r2SCAN gives D03 Mn₃Si a net spin moment of 0.25 μB/atom.

PBE gives hexagonal Mo₃CS₃ (#176) a net spin moment of 0.00 μB/atom.

r²SCAN+D4 predicts that rhombohedral RhTe₆I₃ (#167) has a net spin moment of 0.00 μB/atom.

r2SCAN gives cubic Cs₂TlSbF₆ (#225) a net spin moment of 0.00 μB/atom.

r²SCAN+rVV10 predicts that CsRuNb2Te6 (P21/m) has a net spin moment of 0.00 μB/atom.

r2SCAN predicts that rhombohedral Fr₂CsTe₂ (#166) has a net spin moment of 0.00 μB/atom.

r2SCAN predicts that cubic AcPdBi (#216) has a net spin moment of 0.00 μB/atom.

PBE gives rhombohedral TbMg₇ (#166) (remark: 4f moments left out) a net spin moment of 0.00 μB/atom.

r²SCAN+U+rVV10 gives monoclinic Tl₂CoBr₄ (#11) a net spin moment of 0.00 μB/atom.

r2SCAN gives tetragonal Cs₂PdCl₅ (#123) a net spin moment of 0.00 μB/atom.

PBE predicts that rhombohedral Y₂Cu₆Be₉Al₂ (#166) has a net spin moment of 0.00 μB/atom.

r²SCANh predicts that orthorhombic La₂NCl₂F (#72) has a net spin moment of 0.00 μB/atom.

r2SCAN predicts that tetragonal SrPtPb₃ (#107) has a net spin moment of 0.00 μB/atom.

PBE+U gives tetragonal BaCo₄SnO₇ (#82) a net spin moment of 0.00 μB/atom.

PBE predicts that rhombohedral BeB₅P₃ (#160) has a net spin moment of 0.00 μB/atom.

r2SCAN gives GdB2C (Cmmm) a net spin moment of 0.00 μB/atom.

PBE predicts that orthorhombic La₂HSe₂Cl (#72) has a net spin moment of 0.00 μB/atom.

r²SCAN+U+rVV10 predicts that orthorhombic W₂HI₂Br₃ (#40) has a net spin moment of 0.75 μB/atom.

PBE gives Cu3Au-type MnNi₃ a net spin moment of 1.23 μB/atom. In experiments on MnNi3 (Pm-3m), the saturation moment per atom is 1.015 μB (ordered, annealed 3 weeks at 470 C, extrapolated to infinite field and 0 K, specific magnetization).

r2SCAN predicts that rhombohedral Na₃Lu₄AuO₈ (#166) has a net spin moment of 0.00 μB/atom.

r2SCAN predicts that monoclinic CoMoO(PO₄) (#15) has a net spin moment of 0.00 μB/atom.

r²SCAN+U+rVV10 predicts that tetragonal FeWO₄Cl (#129) has a net spin moment of 0.00 μB/atom.

r2SCAN gives trigonal MnPb₄ (#164) a net spin moment of 0.00 μB/atom.

r2SCAN predicts that hexagonal Lu₂Pt₃Sn₃ (#193) has a net spin moment of 0.00 μB/atom.